First-principles data

Calculations on conduction-band electrons in CaGaGe (P6₃/mmc) with r²SCAN+SOC (remark: The undoped crystal's own electrons and holes change the coefficient by 10 μV/K or more up to 10²¹ per cm³ at 300 K, up to 10²¹ at 600 K and up to 10²¹ at 900 K, and the second set's often at heavier doping and lower temperature too. Those values hang on the overlap, and on giving electrons and holes the same relaxation time. r2SCAN can close a real gap. HSE06 gives these bands no gap) yield a 900 K Seebeck coefficient when doped to 1e+18 carriers per cubic centimeter of -43 μV/K, a 900 K Seebeck coefficient when doped to 1e+19 carriers per cubic centimeter of -43 μV/K, a 900 K Seebeck coefficient when doped to 1e+20 carriers per cubic centimeter of -43 μV/K and a 900 K Seebeck coefficient when doped to 1e+21 carriers per cubic centimeter of -42 μV/K.

Calculations on MoO(PO₄) (Cc) (temperature: 300 K) with r²SCAN+U yield a κ-weighted median phonon group velocity for transport along the least conductive direction of 2.1 km/s and a median lifetime of heat-carrying phonons along the direction of lowest thermal conductivity of 9.5 ps.

With r²SCAN+SOC, we obtain for WMoSeS₃ (P3m1) (remark: The undoped crystal's own electrons and holes change the coefficient by 10 μV/K or more up to 10¹⁹ per cm³ at 900 K, and the second set's often at heavier doping and lower temperature too. Those values hang on the gap, and on giving electrons and holes the same relaxation time. r2SCAN usually makes a gap too narrow. HSE06 gives these bands a gap of 1.08 eV) an undoped electrical conductivity over relaxation time at 600 K of 0.0027 ×10¹⁸ per Ω m s and an undoped electrical conductivity over relaxation time at 900 K of 0.054 ×10¹⁸ per Ω m s.

Calculations on CsNdZnTe₃ (Cmcm) with r²SCAN+rVV10 (remark: without LO-TO splitting) yield an ω_max(Γ) of 185 1/cm.

With r²SCAN+SOC, we obtain for holes in BaZrO3 (Imma) a 300 K Seebeck coefficient when doped to 1e+18 carriers per cubic centimeter of 748 μV/K, a 300 K Seebeck coefficient when doped to 1e+19 carriers per cubic centimeter of 550 μV/K, a 300 K Seebeck coefficient when doped to 1e+20 carriers per cubic centimeter of 353 μV/K and a 300 K Seebeck coefficient when doped to 1e+21 carriers per cubic centimeter of 164 μV/K.

With r²SCAN+U, we obtain for cubic MnZrF₆ (remark: has imaginary modes; without LO-TO splitting) an ω_max(Γ) of 642 1/cm.

With r²SCAN+U+rVV10, we obtain for In₂CrF₅ (P1̄) (remark: without LO-TO splitting) an ω_max(Γ) of 554 1/cm.

With GGA-PBEsol, we obtain for Fe₁₃Si₃ (Pm3̄m) a ħω_p (majority spin) of 2.5 eV, a Fermi-level DOS of majority-spin electrons of 0.53 per eV per atom, a λ (majority spin) of 0.28, a transport e-ph coupling strength of majority-spin electrons of 0.30, a plasma frequency of the minority-spin carriers of 2.0 eV and a density of states at the Fermi energy in the minority spin channel of 0.30 per eV per atom.

With r²SCAN, we obtain for NaLa₂(CO₃)₃F (P6̄m2) a √⟨u_c²⟩ of Na at 298 K of 0.100 Å, a 298 K rms displacement ⟨u_⊥c²⟩^(1/2) of sodium atoms of 0.131 Å, a √⟨u_c²⟩ of La at 298 K of 0.074 Å, a 298 K rms displacement ⟨u_⊥c²⟩^(1/2) of lanthanum atoms of 0.075 Å, a √⟨u_c²⟩ of C at 298 K of 0.091 Å and a 298 K rms displacement ⟨u_⊥c²⟩^(1/2) of carbon atoms of 0.081 Å.

With r²SCAN+U, we obtain for CuNiF₆ (R3̄) a dω_max/dP of 2.7 cm-1/GPa, a Gruneisen parameter of the highest phonon mode of 0.19, a lowest Grüneisen parameter among modes from 50 cm-1 upward of -0.01 and a B0 of 41 GPa.

Calculations on beta-K₂Te₂ with r²SCAN+SOC (remark: The undoped crystal's own electrons and holes change the coefficient by 10 μV/K or more up to 10¹⁹ per cm³ at 900 K, and the second set's often at heavier doping and lower temperature too. Those values hang on the gap, and on giving electrons and holes the same relaxation time. r2SCAN usually makes a gap too narrow. HSE06 gives these bands a gap of 1.19 eV) yield an undoped electrical conductivity over relaxation time at 600 K of 0.0024 ×10¹⁸ per Ω m s and an undoped electrical conductivity over relaxation time at 900 K of 0.045 ×10¹⁸ per Ω m s.

Calculations on conduction-band electrons in CaSeO₄ (I4₁/a) with HSE06+SOC yield a 600 K Seebeck coefficient when doped to 1e+18 carriers per cubic centimeter of -501 μV/K, a 600 K Seebeck coefficient when doped to 1e+19 carriers per cubic centimeter of -305 μV/K and a 600 K Seebeck coefficient when doped to 1e+20 carriers per cubic centimeter of -130 μV/K.

Calculations on Cu2HfTe2Se (C2/m) (at 300 K) with r²SCAN yield a κ-weighted median phonon group velocity for transport along the least conductive direction of 1.2 km/s and a median lifetime of heat-carrying phonons along the direction of lowest thermal conductivity of 43 ps.

Calculations on Sn3Se2S2 (C2/m) with HSE06+SOC yield a σ/τ in the direction of maximum conductivity at zero doping and T = 600 K of 0.00097 ×10¹⁸ per Ω m s, a σ/τ in the direction of maximum conductivity at zero doping and T = 900 K of 0.035 ×10¹⁸ per Ω m s, an undoped electrical conductivity normalised by relaxation time τ (second principal axis, 600 K) of 0.00079 ×10¹⁸ per Ω m s, an undoped electrical conductivity normalised by relaxation time τ (second principal axis, 900 K) of 0.027 ×10¹⁸ per Ω m s, a σ3/τ (undoped, 600 K) of 0.00039 ×10¹⁸ per Ω m s and a σ3/τ (undoped, 900 K) of 0.014 ×10¹⁸ per Ω m s.

With r²SCAN, we obtain for Ca2Pt2Cd (Immm) a resistivity ρa at T = 300 K of 8.8 micro-ohm cm, an electrical resistivity along the b axis at 300 K of 10 micro-ohm cm and an electrical resistivity along the c axis at 300 K of 14 micro-ohm cm.

With HSE06+SOC, we obtain for conduction-band electrons in Y₆SeO₁₂ (R3̄) a 300 K Seebeck coefficient when doped to 1e+18 carriers per cubic centimeter of -488 μV/K, a 300 K Seebeck coefficient when doped to 1e+19 carriers per cubic centimeter of -293 μV/K, a 300 K Seebeck coefficient when doped to 1e+20 carriers per cubic centimeter of -122 μV/K and a 300 K Seebeck coefficient when doped to 1e+21 carriers per cubic centimeter of -35 μV/K.